Relaxed structures from a DFT study of an adlayer of EtCp on Rh(100)

They can include metastable forms and reference structures, such as a clean host or a free molecule. Learned potentials proposed many of the starting structures, and made any amorphous part.

A slab (C7H9Rh80), relaxed in rev-vdW-DF2 with the first 48 atoms held:
96
Lattice="10.7803 0 0 0 10.7803 0 0 0 27.5" pbc="T T F"
Rh 0 0 6
Rh 2.695 0 6
Rh 5.39 0 6
Rh 8.085 0 6
Rh 0 2.695 6
Rh 2.695 2.695 6
Rh 5.39 2.695 6
Rh 8.085 2.695 6
Rh 0 5.39 6
Rh 2.695 5.39 6
Rh 5.39 5.39 6
Rh 8.085 5.39 6
Rh 0 8.085 6
Rh 2.695 8.085 6
Rh 5.39 8.085 6
Rh 8.085 8.085 6
Rh 1.347 1.347 7.906
Rh 4.043 1.347 7.906
Rh 6.738 1.347 7.906
Rh 9.433 1.347 7.906
Rh 1.347 4.043 7.906
Rh 4.043 4.043 7.906
Rh 6.738 4.043 7.906
Rh 9.433 4.043 7.906
Rh 1.347 6.738 7.906
Rh 4.043 6.738 7.906
Rh 6.738 6.738 7.906
Rh 9.433 6.738 7.906
Rh 1.347 9.433 7.906
Rh 4.043 9.433 7.906
Rh 6.738 9.433 7.906
Rh 9.433 9.433 7.906
Rh 0 0 9.811
Rh 2.695 0 9.811
Rh 5.39 0 9.811
Rh 8.085 0 9.811
Rh 0 2.695 9.811
Rh 2.695 2.695 9.811
Rh 5.39 2.695 9.811
Rh 8.085 2.695 9.811
Rh 0 5.39 9.811
Rh 2.695 5.39 9.811
Rh 5.39 5.39 9.811
Rh 8.085 5.39 9.811
Rh 0 8.085 9.811
Rh 2.695 8.085 9.811
Rh 5.39 8.085 9.811
Rh 8.085 8.085 9.811
Rh 1.345 1.345 11.728
Rh 4.04 1.348 11.731
Rh 6.738 1.353 11.729
Rh 9.431 1.351 11.725
Rh 1.345 4.039 11.733
Rh 4.041 4.046 11.745
Rh 9.428 4.043 11.73
Rh 6.725 4.056 11.746
Rh 1.349 6.737 11.74
Rh 4.048 6.734 11.73
Rh 6.734 6.74 11.746
Rh 9.43 6.738 11.729
Rh 1.349 9.432 11.739
Rh 4.045 9.431 11.741
Rh 6.74 9.433 11.733
Rh 9.434 9.436 11.725
Rh 5.4 0.013 13.547
Rh 10.768 5.388 13.549
Rh 2.692 0.018 13.564
Rh 8.085 0.002 13.553
Rh 10.771 0.001 13.55
Rh 2.685 2.682 13.551
Rh 5.389 2.677 13.552
Rh 8.084 2.696 13.556
Rh 10.778 2.695 13.555
Rh 2.682 5.395 13.602
Rh 8.103 5.391 13.551
Rh 2.708 8.066 13.605
Rh 5.385 8.103 13.609
Rh 8.105 8.096 13.552
Rh 10.77 8.091 13.553
Rh 5.407 5.374 13.661
C 3.029 6.086 15.587
C 3.235 7.561 15.624
C 4.708 7.769 15.606
C 4.341 5.438 15.65
C 5.357 6.459 15.656
H 2.276 10.341 15.696
H 4.482 4.433 16.048
H 6.365 6.319 16.046
H 2.17 5.658 16.117
H 5.148 8.625 16.13
H 1.302 8.134 16.374
C 2.363 8.35 16.594
C 2.586 9.855 16.652
H 3.636 10.123 16.837
H 1.972 10.313 17.442
H 2.556 7.928 17.603

A slab (C7H9Rh80), relaxed in rev-vdW-DF2 with the first 48 atoms held:
96
Lattice="10.7803 0 0 0 10.7803 0 0 0 27.5" pbc="T T F"
Rh 0 0 6
Rh 2.695 0 6
Rh 5.39 0 6
Rh 8.085 0 6
Rh 0 2.695 6
Rh 2.695 2.695 6
Rh 5.39 2.695 6
Rh 8.085 2.695 6
Rh 0 5.39 6
Rh 2.695 5.39 6
Rh 5.39 5.39 6
Rh 8.085 5.39 6
Rh 0 8.085 6
Rh 2.695 8.085 6
Rh 5.39 8.085 6
Rh 8.085 8.085 6
Rh 1.347 1.347 7.906
Rh 4.043 1.347 7.906
Rh 6.738 1.347 7.906
Rh 9.433 1.347 7.906
Rh 1.347 4.043 7.906
Rh 4.043 4.043 7.906
Rh 6.738 4.043 7.906
Rh 9.433 4.043 7.906
Rh 1.347 6.738 7.906
Rh 4.043 6.738 7.906
Rh 6.738 6.738 7.906
Rh 9.433 6.738 7.906
Rh 1.347 9.433 7.906
Rh 4.043 9.433 7.906
Rh 6.738 9.433 7.906
Rh 9.433 9.433 7.906
Rh 0 0 9.811
Rh 2.695 0 9.811
Rh 5.39 0 9.811
Rh 8.085 0 9.811
Rh 0 2.695 9.811
Rh 2.695 2.695 9.811
Rh 5.39 2.695 9.811
Rh 8.085 2.695 9.811
Rh 0 5.39 9.811
Rh 2.695 5.39 9.811
Rh 5.39 5.39 9.811
Rh 8.085 5.39 9.811
Rh 0 8.085 9.811
Rh 2.695 8.085 9.811
Rh 5.39 8.085 9.811
Rh 8.085 8.085 9.811
Rh 1.347 1.348 11.735
Rh 4.045 1.342 11.742
Rh 6.738 1.346 11.737
Rh 9.434 1.35 11.728
Rh 1.345 4.04 11.727
Rh 4.041 4.042 11.731
Rh 6.736 4.046 11.731
Rh 9.431 4.042 11.726
Rh 1.345 6.734 11.733
Rh 4.043 6.741 11.744
Rh 9.428 6.736 11.729
Rh 6.726 6.751 11.746
Rh 1.346 9.433 11.737
Rh 4.048 9.428 11.73
Rh 6.737 9.436 11.747
Rh 9.431 9.434 11.73
Rh 5.391 2.705 13.55
Rh 5.389 0.013 13.615
Rh 8.107 0.008 13.551
Rh 10.771 0.003 13.551
Rh -0.001 2.695 13.555
Rh 2.689 2.705 13.553
Rh 8.084 2.698 13.556
Rh 2.681 5.374 13.55
Rh 5.392 5.37 13.554
Rh 8.086 5.391 13.555
Rh 10.777 5.39 13.554
Rh 2.695 8.088 13.595
Rh 8.103 8.082 13.552
Rh 10.769 8.081 13.55
Rh 2.702 10.762 13.603
Rh 5.398 8.062 13.669
C 3.174 8.644 15.594
C 3.238 10.123 15.574
C 4.665 10.499 15.614
C 4.556 8.127 15.698
C 5.444 9.27 15.669
H 4.288 6.021 16.017
H 6.472 9.237 16.032
H 4.996 0.637 16.107
H 2.361 8.146 16.138
H 2.496 10.707 16.134
H 5.939 6.601 16.305
C 4.876 6.856 16.447
C 4.569 6.981 17.948
H 3.503 7.19 18.121
H 5.154 7.795 18.402
H 4.821 6.047 18.47

A slab (C7H9Rh80), relaxed in rev-vdW-DF2 with the first 48 atoms held:
96
Lattice="10.7803 0 0 0 10.7803 0 0 0 27.5" pbc="T T F"
Rh 0 0 6
Rh 2.695 0 6
Rh 5.39 0 6
Rh 8.085 0 6
Rh 0 2.695 6
Rh 2.695 2.695 6
Rh 5.39 2.695 6
Rh 8.085 2.695 6
Rh 0 5.39 6
Rh 2.695 5.39 6
Rh 5.39 5.39 6
Rh 8.085 5.39 6
Rh 0 8.085 6
Rh 2.695 8.085 6
Rh 5.39 8.085 6
Rh 8.085 8.085 6
Rh 1.347 1.347 7.906
Rh 4.043 1.347 7.906
Rh 6.738 1.347 7.906
Rh 9.433 1.347 7.906
Rh 1.347 4.043 7.906
Rh 4.043 4.043 7.906
Rh 6.738 4.043 7.906
Rh 9.433 4.043 7.906
Rh 1.347 6.738 7.906
Rh 4.043 6.738 7.906
Rh 6.738 6.738 7.906
Rh 9.433 6.738 7.906
Rh 1.347 9.433 7.906
Rh 4.043 9.433 7.906
Rh 6.738 9.433 7.906
Rh 9.433 9.433 7.906
Rh 0 0 9.811
Rh 2.695 0 9.811
Rh 5.39 0 9.811
Rh 8.085 0 9.811
Rh 0 2.695 9.811
Rh 2.695 2.695 9.811
Rh 5.39 2.695 9.811
Rh 8.085 2.695 9.811
Rh 0 5.39 9.811
Rh 2.695 5.39 9.811
Rh 5.39 5.39 9.811
Rh 8.085 5.39 9.811
Rh 0 8.085 9.811
Rh 2.695 8.085 9.811
Rh 5.39 8.085 9.811
Rh 8.085 8.085 9.811
Rh 1.347 1.348 11.736
Rh 4.038 1.345 11.727
Rh 6.733 1.346 11.733
Rh 9.432 1.347 11.738
Rh 1.341 4.045 11.742
Rh 4.042 4.041 11.731
Rh 6.742 4.044 11.744
Rh 9.428 4.048 11.729
Rh 1.347 6.739 11.737
Rh 4.046 6.736 11.732
Rh 6.751 6.727 11.746
Rh 9.437 6.738 11.744
Rh 1.35 9.434 11.728
Rh 4.042 9.43 11.726
Rh 6.736 9.429 11.728
Rh 9.433 9.433 11.729
Rh 5.374 2.68 13.549
Rh 2.695 -0.001 13.555
Rh 2.704 2.689 13.554
Rh 8.085 2.7 13.596
Rh 10.757 2.704 13.606
Rh 0.012 5.39 13.612
Rh 2.705 5.391 13.55
Rh 5.372 5.388 13.555
Rh 0.008 8.107 13.551
Rh 2.697 8.084 13.556
Rh 5.389 8.087 13.554
Rh 8.083 8.105 13.551
Rh 0.002 10.772 13.552
Rh 5.39 10.777 13.553
Rh 8.08 10.771 13.551
Rh 8.064 5.404 13.672
C 8.606 3.21 15.595
C 10.086 3.244 15.569
C 10.49 4.662 15.608
C 8.116 4.603 15.718
C 9.277 5.466 15.674
H 5.964 4.62 15.84
H 9.278 6.497 16.024
H 6.717 7.064 16.045
H 8.095 2.412 16.15
H 10.654 2.49 16.131
H 0.636 4.975 16.099
C 6.838 4.923 16.463
C 6.675 6.375 16.907
H 6.797 4.26 17.349
H 5.701 6.516 17.395
H 7.458 6.67 17.621

A slab (C7H9Rh80), relaxed in rev-vdW-DF2 with the first 48 atoms held:
96
Lattice="10.7803 0 0 0 10.7803 0 0 0 27.5" pbc="T T F"
Rh 0 0 6
Rh 2.695 0 6
Rh 5.39 0 6
Rh 8.085 0 6
Rh 0 2.695 6
Rh 2.695 2.695 6
Rh 5.39 2.695 6
Rh 8.085 2.695 6
Rh 0 5.39 6
Rh 2.695 5.39 6
Rh 5.39 5.39 6
Rh 8.085 5.39 6
Rh 0 8.085 6
Rh 2.695 8.085 6
Rh 5.39 8.085 6
Rh 8.085 8.085 6
Rh 1.347 1.347 7.906
Rh 4.043 1.347 7.906
Rh 6.738 1.347 7.906
Rh 9.433 1.347 7.906
Rh 1.347 4.043 7.906
Rh 4.043 4.043 7.906
Rh 6.738 4.043 7.906
Rh 9.433 4.043 7.906
Rh 1.347 6.738 7.906
Rh 4.043 6.738 7.906
Rh 6.738 6.738 7.906
Rh 9.433 6.738 7.906
Rh 1.347 9.433 7.906
Rh 4.043 9.433 7.906
Rh 6.738 9.433 7.906
Rh 9.433 9.433 7.906
Rh 0 0 9.811
Rh 2.695 0 9.811
Rh 5.39 0 9.811
Rh 8.085 0 9.811
Rh 0 2.695 9.811
Rh 2.695 2.695 9.811
Rh 5.39 2.695 9.811
Rh 8.085 2.695 9.811
Rh 0 5.39 9.811
Rh 2.695 5.39 9.811
Rh 5.39 5.39 9.811
Rh 8.085 5.39 9.811
Rh 0 8.085 9.811
Rh 2.695 8.085 9.811
Rh 5.39 8.085 9.811
Rh 8.085 8.085 9.811
Rh 1.348 1.347 11.729
Rh 4.045 1.349 11.728
Rh 6.737 1.345 11.726
Rh 9.431 1.344 11.728
Rh 1.347 4.042 11.738
Rh 4.042 4.043 11.736
Rh 6.733 4.04 11.727
Rh 9.428 4.041 11.733
Rh 1.343 6.743 11.729
Rh 4.036 6.74 11.742
Rh 6.737 6.736 11.731
Rh 9.437 6.74 11.744
Rh 1.352 9.433 11.744
Rh 4.042 9.433 11.737
Rh 6.741 9.431 11.732
Rh 9.445 9.422 11.746
Rh 8.069 5.375 13.549
Rh 2.703 0.022 13.551
Rh 8.084 0.002 13.555
Rh 10.778 0.02 13.551
Rh 2.697 2.687 13.551
Rh 5.39 2.694 13.555
Rh 8.085 2.692 13.553
Rh 10.775 2.685 13.551
Rh -0.001 5.395 13.596
Rh 2.672 5.398 13.605
Rh 5.399 5.384 13.554
Rh 2.707 8.085 13.614
Rh 5.4 8.086 13.55
Rh 8.067 8.083 13.556
Rh 5.392 10.779 13.556
Rh 10.759 8.098 13.671
C 0.517 5.907 15.595
C 1.998 5.932 15.57
C 2.41 7.347 15.609
C 0.036 7.303 15.716
C 1.204 8.159 15.673
H 8.665 7.337 15.836
H 1.21 9.191 16.022
H 9.44 9.774 16.045
H 0.001 5.112 16.15
H 2.561 5.174 16.13
H 3.34 7.655 16.098
C 9.54 7.632 16.461
C 9.388 9.084 16.906
H 9.492 6.968 17.346
H 8.413 9.234 17.39
H 10.17 9.371 17.624

A slab (C7H9Rh80), relaxed in rev-vdW-DF2 with the first 48 atoms held:
96
Lattice="10.7803 0 0 0 10.7803 0 0 0 27.5" pbc="T T F"
Rh 0 0 6
Rh 2.695 0 6
Rh 5.39 0 6
Rh 8.085 0 6
Rh 0 2.695 6
Rh 2.695 2.695 6
Rh 5.39 2.695 6
Rh 8.085 2.695 6
Rh 0 5.39 6
Rh 2.695 5.39 6
Rh 5.39 5.39 6
Rh 8.085 5.39 6
Rh 0 8.085 6
Rh 2.695 8.085 6
Rh 5.39 8.085 6
Rh 8.085 8.085 6
Rh 1.347 1.347 7.906
Rh 4.043 1.347 7.906
Rh 6.738 1.347 7.906
Rh 9.433 1.347 7.906
Rh 1.347 4.043 7.906
Rh 4.043 4.043 7.906
Rh 6.738 4.043 7.906
Rh 9.433 4.043 7.906
Rh 1.347 6.738 7.906
Rh 4.043 6.738 7.906
Rh 6.738 6.738 7.906
Rh 9.433 6.738 7.906
Rh 1.347 9.433 7.906
Rh 4.043 9.433 7.906
Rh 6.738 9.433 7.906
Rh 9.433 9.433 7.906
Rh 0 0 9.811
Rh 2.695 0 9.811
Rh 5.39 0 9.811
Rh 8.085 0 9.811
Rh 0 2.695 9.811
Rh 2.695 2.695 9.811
Rh 5.39 2.695 9.811
Rh 8.085 2.695 9.811
Rh 0 5.39 9.811
Rh 2.695 5.39 9.811
Rh 5.39 5.39 9.811
Rh 8.085 5.39 9.811
Rh 0 8.085 9.811
Rh 2.695 8.085 9.811
Rh 5.39 8.085 9.811
Rh 8.085 8.085 9.811
Rh 1.36 1.335 11.746
Rh 4.044 1.344 11.746
Rh 6.739 1.35 11.734
Rh 9.438 1.347 11.73
Rh 1.347 4.037 11.728
Rh 4.044 4.042 11.731
Rh 6.74 4.045 11.728
Rh 9.434 4.039 11.725
Rh 1.344 6.737 11.732
Rh 4.041 6.739 11.741
Rh 6.737 6.738 11.738
Rh 9.432 6.735 11.725
Rh 1.351 9.431 11.745
Rh 4.038 9.437 11.731
Rh 6.736 9.434 11.741
Rh 9.435 9.432 11.73
Rh 8.099 0.001 13.549
Rh 2.685 5.378 13.546
Rh 0.001 2.694 13.556
Rh 2.695 2.714 13.552
Rh 5.4 2.709 13.55
Rh 8.087 2.696 13.556
Rh 0 5.388 13.553
Rh 5.394 5.372 13.563
Rh 8.095 5.389 13.55
Rh 2.701 8.071 13.606
Rh 5.377 8.102 13.606
Rh 8.096 8.078 13.553
Rh 10.762 8.074 13.553
Rh 5.408 10.777 13.606
Rh 10.764 10.779 13.551
Rh 2.676 0.014 13.659
C 3.356 8.442 15.602
C 4.838 8.592 15.626
C 5.1 10.058 15.592
C 3.818 10.757 15.649
H 5.729 5.781 15.695
C 2.76 9.78 15.653
H 3.716 0.992 16.031
H 2.885 7.61 16.137
H 1.764 9.959 16.062
H 5.981 10.454 16.111
H 6.741 7.955 16.397
C 5.403 6.272 16.644
C 5.671 7.77 16.6
H 4.34 6.033 16.791
H 5.977 5.792 17.449
H 5.475 8.19 17.609

A slab (C14H18Rh80), relaxed in rev-vdW-DF2 with the first 48 atoms held:
112
Lattice="10.7803 0 0 0 10.7803 0 0 0 27.5" pbc="T T F"
Rh 0 0 6
Rh 2.695 0 6
Rh 5.39 0 6
Rh 8.085 0 6
Rh 0 2.695 6
Rh 2.695 2.695 6
Rh 5.39 2.695 6
Rh 8.085 2.695 6
Rh 0 5.39 6
Rh 2.695 5.39 6
Rh 5.39 5.39 6
Rh 8.085 5.39 6
Rh 0 8.085 6
Rh 2.695 8.085 6
Rh 5.39 8.085 6
Rh 8.085 8.085 6
Rh 1.347 1.347 7.906
Rh 4.043 1.347 7.906
Rh 6.738 1.347 7.906
Rh 9.433 1.347 7.906
Rh 1.347 4.043 7.906
Rh 4.043 4.043 7.906
Rh 6.738 4.043 7.906
Rh 9.433 4.043 7.906
Rh 1.347 6.738 7.906
Rh 4.043 6.738 7.906
Rh 6.738 6.738 7.906
Rh 9.433 6.738 7.906
Rh 1.347 9.433 7.906
Rh 4.043 9.433 7.906
Rh 6.738 9.433 7.906
Rh 9.433 9.433 7.906
Rh 0 0 9.811
Rh 2.695 0 9.811
Rh 5.39 0 9.811
Rh 8.085 0 9.811
Rh 0 2.695 9.811
Rh 2.695 2.695 9.811
Rh 5.39 2.695 9.811
Rh 8.085 2.695 9.811
Rh 0 5.39 9.811
Rh 2.695 5.39 9.811
Rh 5.39 5.39 9.811
Rh 8.085 5.39 9.811
Rh 0 8.085 9.811
Rh 2.695 8.085 9.811
Rh 5.39 8.085 9.811
Rh 8.085 8.085 9.811
Rh 1.369 1.327 11.741
Rh 4.048 1.347 11.745
Rh 9.441 1.346 11.729
Rh 6.739 1.352 11.739
Rh 1.346 4.036 11.722
Rh 4.046 4.045 11.735
Rh 9.427 4.041 11.738
Rh 6.749 4.053 11.724
Rh 1.34 6.736 11.729
Rh 4.042 6.742 11.739
Rh 6.733 6.737 11.745
Rh 9.411 6.718 11.741
Rh 1.353 9.431 11.738
Rh 4.031 9.443 11.723
Rh 6.734 9.435 11.735
Rh 9.434 9.426 11.722
Rh 0.019 2.681 13.545
Rh 2.685 2.712 13.547
Rh 0.023 5.386 13.544
Rh 2.68 5.381 13.543
Rh 8.095 8.102 13.547
Rh 10.761 8.071 13.545
Rh 8.1 10.772 13.543
Rh 10.757 10.776 13.544
Rh 5.419 2.731 13.597
Rh 8.087 2.693 13.595
Rh 5.387 5.378 13.59
Rh 2.693 8.083 13.595
Rh 5.361 8.121 13.597
Rh 5.393 10.768 13.59
Rh 2.668 0.021 13.703
Rh 8.113 5.411 13.704
C 7.53 3.148 15.598
C 6.056 3.308 15.556
C 5.774 4.761 15.592
C 3.249 8.539 15.598
C 4.723 8.697 15.556
C 5.007 10.149 15.592
C 3.72 0.062 15.694
C 8.133 4.49 15.747
C 7.061 5.453 15.695
C 2.647 9.881 15.747
H 10.269 4.267 15.868
H 0.51 9.662 15.864
H 0.971 1.394 16.031
H 9.815 6.78 16.034
H 3.635 1.082 16.07
H 7.966 2.301 16.143
H 5.428 2.624 16.144
H 4.885 5.138 16.112
H 7.147 6.472 16.071
H 2.812 7.692 16.143
H 5.35 8.012 16.143
H 5.895 10.526 16.112
C 9.44 4.677 16.486
C 1.339 10.07 16.483
C 1.013 0.721 16.905
C 9.769 6.107 16.908
H 0.032 0.756 17.402
H 9.401 4.029 17.385
H 10.748 6.14 17.407
H 1.375 9.422 17.381
H 1.763 1.117 17.608
H 9.018 6.506 17.609

A slab (C14H18Rh80), relaxed in rev-vdW-DF2 with the first 48 atoms held:
112
Lattice="10.7803 0 0 0 10.7803 0 0 0 27.5" pbc="T T F"
Rh 0 0 6
Rh 2.695 0 6
Rh 5.39 0 6
Rh 8.085 0 6
Rh 0 2.695 6
Rh 2.695 2.695 6
Rh 5.39 2.695 6
Rh 8.085 2.695 6
Rh 0 5.39 6
Rh 2.695 5.39 6
Rh 5.39 5.39 6
Rh 8.085 5.39 6
Rh 0 8.085 6
Rh 2.695 8.085 6
Rh 5.39 8.085 6
Rh 8.085 8.085 6
Rh 1.347 1.347 7.906
Rh 4.043 1.347 7.906
Rh 6.738 1.347 7.906
Rh 9.433 1.347 7.906
Rh 1.347 4.043 7.906
Rh 4.043 4.043 7.906
Rh 6.738 4.043 7.906
Rh 9.433 4.043 7.906
Rh 1.347 6.738 7.906
Rh 4.043 6.738 7.906
Rh 6.738 6.738 7.906
Rh 9.433 6.738 7.906
Rh 1.347 9.433 7.906
Rh 4.043 9.433 7.906
Rh 6.738 9.433 7.906
Rh 9.433 9.433 7.906
Rh 0 0 9.811
Rh 2.695 0 9.811
Rh 5.39 0 9.811
Rh 8.085 0 9.811
Rh 0 2.695 9.811
Rh 2.695 2.695 9.811
Rh 5.39 2.695 9.811
Rh 8.085 2.695 9.811
Rh 0 5.39 9.811
Rh 2.695 5.39 9.811
Rh 5.39 5.39 9.811
Rh 8.085 5.39 9.811
Rh 0 8.085 9.811
Rh 2.695 8.085 9.811
Rh 5.39 8.085 9.811
Rh 8.085 8.085 9.811
Rh 1.352 1.339 11.73
Rh 4.041 1.344 11.745
Rh 6.738 1.35 11.739
Rh 9.436 1.35 11.726
Rh 1.345 4.044 11.725
Rh 4.045 4.047 11.735
Rh 9.43 4.043 11.739
Rh 6.749 4.05 11.723
Rh 1.352 6.748 11.739
Rh 4.043 6.749 11.745
Rh 6.734 6.734 11.744
Rh 9.42 6.72 11.742
Rh 1.35 9.43 11.739
Rh 4.034 9.433 11.723
Rh 6.738 9.43 11.734
Rh 9.435 9.427 11.723
Rh 10.758 0.004 13.548
Rh 0.019 2.68 13.547
Rh 2.684 2.71 13.548
Rh 2.685 5.376 13.543
Rh 8.098 8.102 13.546
Rh 10.755 8.085 13.548
Rh 8.101 10.772 13.544
Rh 2.694 0.015 13.618
Rh 5.417 2.725 13.595
Rh 8.085 2.687 13.593
Rh 0.026 5.395 13.55
Rh 5.391 5.372 13.593
Rh 5.388 8.118 13.598
Rh 5.377 10.766 13.59
Rh 8.111 5.409 13.691
Rh 2.677 8.062 13.652
C 7.499 3.107 15.597
C 6.032 3.311 15.561
C 5.793 4.773 15.596
C 3.579 8.197 15.645
C 4.934 8.766 15.584
C 4.791 10.241 15.573
C 3.341 10.563 15.647
C 8.143 4.428 15.718
C 7.103 5.426 15.687
C 2.63 9.283 15.651
H 10.213 3.927 15.982
H 1.605 9.193 16.013
H 5.508 0.066 16.144
H 3.243 1.896 16.062
H 7.917 2.242 16.127
H 5.383 2.647 16.146
H 4.923 5.172 16.131
H 7.231 6.435 16.084
H 3.373 7.217 16.082
H 5.76 8.31 16.144
H 1.735 1.024 16.34
H 9.835 5.637 16.257
C 9.463 4.612 16.425
C 2.829 0.95 16.464
C 9.344 4.342 17.933
C 3.177 0.82 17.956
H 4.265 0.795 18.114
H 9.01 3.312 18.127
H 10.316 4.482 18.427
H 8.62 5.027 18.401
H 2.754 10.675 18.378
H 2.771 1.671 18.522

A slab (C14H18Rh80), relaxed in rev-vdW-DF2 with the first 48 atoms held:
112
Lattice="10.7803 0 0 0 10.7803 0 0 0 27.5" pbc="T T F"
Rh 0 0 6
Rh 2.695 0 6
Rh 5.39 0 6
Rh 8.085 0 6
Rh 0 2.695 6
Rh 2.695 2.695 6
Rh 5.39 2.695 6
Rh 8.085 2.695 6
Rh 0 5.39 6
Rh 2.695 5.39 6
Rh 5.39 5.39 6
Rh 8.085 5.39 6
Rh 0 8.085 6
Rh 2.695 8.085 6
Rh 5.39 8.085 6
Rh 8.085 8.085 6
Rh 1.347 1.347 7.906
Rh 4.043 1.347 7.906
Rh 6.738 1.347 7.906
Rh 9.433 1.347 7.906
Rh 1.347 4.043 7.906
Rh 4.043 4.043 7.906
Rh 6.738 4.043 7.906
Rh 9.433 4.043 7.906
Rh 1.347 6.738 7.906
Rh 4.043 6.738 7.906
Rh 6.738 6.738 7.906
Rh 9.433 6.738 7.906
Rh 1.347 9.433 7.906
Rh 4.043 9.433 7.906
Rh 6.738 9.433 7.906
Rh 9.433 9.433 7.906
Rh 0 0 9.811
Rh 2.695 0 9.811
Rh 5.39 0 9.811
Rh 8.085 0 9.811
Rh 0 2.695 9.811
Rh 2.695 2.695 9.811
Rh 5.39 2.695 9.811
Rh 8.085 2.695 9.811
Rh 0 5.39 9.811
Rh 2.695 5.39 9.811
Rh 5.39 5.39 9.811
Rh 8.085 5.39 9.811
Rh 0 8.085 9.811
Rh 2.695 8.085 9.811
Rh 5.39 8.085 9.811
Rh 8.085 8.085 9.811
Rh 1.356 1.336 11.732
Rh 4.041 1.343 11.748
Rh 6.739 1.351 11.739
Rh 9.438 1.35 11.726
Rh 1.347 4.042 11.724
Rh 4.047 4.046 11.736
Rh 9.429 4.044 11.739
Rh 6.75 4.053 11.722
Rh 1.349 6.745 11.736
Rh 4.042 6.75 11.746
Rh 6.734 6.736 11.743
Rh 9.417 6.719 11.743
Rh 1.349 9.429 11.737
Rh 4.034 9.435 11.723
Rh 6.738 9.432 11.734
Rh 9.434 9.428 11.722
Rh 10.756 0.001 13.547
Rh 0.018 2.683 13.544
Rh 0.025 5.389 13.547
Rh 2.684 5.377 13.543
Rh 8.096 8.104 13.545
Rh 10.755 8.082 13.546
Rh 8.1 10.774 13.545
Rh 2.689 0.018 13.636
Rh 2.686 2.708 13.55
Rh 5.424 2.727 13.595
Rh 8.089 2.694 13.593
Rh 5.392 5.374 13.591
Rh 2.681 8.063 13.637
Rh 5.385 8.123 13.598
Rh 5.377 10.769 13.593
Rh 8.114 5.414 13.706
C 7.541 3.15 15.596
C 6.068 3.312 15.554
C 5.787 4.765 15.592
C 3.527 8.249 15.629
C 4.899 8.78 15.576
C 4.795 10.259 15.578
C 8.146 4.49 15.747
C 7.077 5.455 15.697
C 2.61 9.367 15.657
C 3.355 10.621 15.678
H 10.286 4.28 15.848
H 3.177 1.974 15.922
H 0.796 1.058 15.978
H 1.579 9.285 15.998
H 7.976 2.3 16.14
H 5.439 2.628 16.139
H 4.902 5.14 16.119
H 7.163 6.473 16.078
H 9.811 6.788 16.051
H 3.293 7.282 16.082
H 5.705 8.303 16.146
H 5.528 0.059 16.158
C 2.919 1.05 16.486
C 9.458 4.676 16.478
C 1.443 1.096 16.874
C 9.779 6.102 16.916
H 3.538 1.079 17.405
H 1.217 2.033 17.405
H 9.431 4.016 17.368
H 10.764 6.137 17.405
H 1.168 0.258 17.533
H 9.033 6.485 17.63

A slab (C14H18Rh80), relaxed in rev-vdW-DF2 with the first 48 atoms held:
112
Lattice="10.7803 0 0 0 10.7803 0 0 0 27.5" pbc="T T F"
Rh 0 0 6
Rh 2.695 0 6
Rh 5.39 0 6
Rh 8.085 0 6
Rh 0 2.695 6
Rh 2.695 2.695 6
Rh 5.39 2.695 6
Rh 8.085 2.695 6
Rh 0 5.39 6
Rh 2.695 5.39 6
Rh 5.39 5.39 6
Rh 8.085 5.39 6
Rh 0 8.085 6
Rh 2.695 8.085 6
Rh 5.39 8.085 6
Rh 8.085 8.085 6
Rh 1.347 1.347 7.906
Rh 4.043 1.347 7.906
Rh 6.738 1.347 7.906
Rh 9.433 1.347 7.906
Rh 1.347 4.043 7.906
Rh 4.043 4.043 7.906
Rh 6.738 4.043 7.906
Rh 9.433 4.043 7.906
Rh 1.347 6.738 7.906
Rh 4.043 6.738 7.906
Rh 6.738 6.738 7.906
Rh 9.433 6.738 7.906
Rh 1.347 9.433 7.906
Rh 4.043 9.433 7.906
Rh 6.738 9.433 7.906
Rh 9.433 9.433 7.906
Rh 0 0 9.811
Rh 2.695 0 9.811
Rh 5.39 0 9.811
Rh 8.085 0 9.811
Rh 0 2.695 9.811
Rh 2.695 2.695 9.811
Rh 5.39 2.695 9.811
Rh 8.085 2.695 9.811
Rh 0 5.39 9.811
Rh 2.695 5.39 9.811
Rh 5.39 5.39 9.811
Rh 8.085 5.39 9.811
Rh 0 8.085 9.811
Rh 2.695 8.085 9.811
Rh 5.39 8.085 9.811
Rh 8.085 8.085 9.811
Rh 1.349 1.342 11.722
Rh 4.044 1.345 11.736
Rh 9.431 1.348 11.734
Rh 6.73 1.352 11.722
Rh 1.352 4.046 11.732
Rh 4.057 4.026 11.737
Rh 6.741 4.035 11.749
Rh 9.436 4.048 11.743
Rh 1.346 6.736 11.736
Rh 4.041 6.732 11.722
Rh 6.74 6.738 11.734
Rh 9.441 6.742 11.722
Rh 1.333 9.416 11.737
Rh 4.038 9.436 11.732
Rh 6.735 9.438 11.743
Rh 9.429 9.425 11.749
Rh 0.009 0.015 13.546
Rh 0.014 2.683 13.546
Rh 2.672 2.691 13.542
Rh 5.381 5.405 13.546
Rh 2.718 8.081 13.542
Rh 5.377 8.073 13.546
Rh 8.061 0.02 13.597
Rh 8.087 2.67 13.598
Rh 0.001 5.382 13.607
Rh 2.721 5.383 13.552
Rh 8.109 5.411 13.597
Rh 8.083 8.06 13.598
Rh 2.67 10.773 13.552
Rh 5.389 10.772 13.606
Rh 5.364 2.717 13.661
Rh 0.026 8.107 13.661
C 5.943 0.304 15.649
C 7.416 0.528 15.565
C 7.66 1.989 15.585
C 10.225 5.691 15.65
C 8.753 5.921 15.565
C 8.514 7.383 15.585
C 5.326 1.638 15.664
C 6.351 2.648 15.653
C 0.066 7.023 15.664
C 9.825 8.037 15.653
H 2.059 4.575 15.891
H 3.327 9.969 15.884
H 4.316 1.808 16.036
H 10.488 3.589 16.032
H 1.078 7.189 16.034
H 5.678 8.983 16.036
H 8.522 2.387 16.132
H 6.214 3.654 16.053
H 7.654 7.783 16.132
H 9.966 9.041 16.054
H 8.094 5.27 16.158
H 8.073 10.655 16.157
C 10.747 4.553 16.515
C 5.418 9.949 16.515
C 1.46 4.577 16.824
C 3.923 9.974 16.819
H 3.635 0.083 17.401
H 1.748 3.685 17.4
H 1.746 5.465 17.409
H 3.633 9.084 17.397
H 10.181 4.575 17.469
H 5.98 9.973 17.471
